First-principles data

Formula  Symmetry  Theory  Result
orthorhombic MnNaKO2  Cccm  DFT (r2SCAN)  atomic volume 15.2 Å^3/atom
cubic Ni3LaSi3  Pm-3n  DFT (r2SCAN)  net spin moment 0.00 μB/atom